First-principles data

Within SevenNet-l3i5 (machine-learned potential), GeSi5C5Sn (space group P3m1, No. 156) is found to have a volume of 12.8 Å³ per atom.